DFT results

monoclinic Ge2Si5C (Pm) by PET-MAD-S 1.6 (machine-learned potential) -> cell volume per atom 18.0 Å³ per atom
rhombohedral cadmium tin phosphide (R3m), under uniaxial strain of +1.5% in the [0001] direction by PET-OMAD-S (machine-learned potential) -> cell volume per atom 25.5 Å³ per atom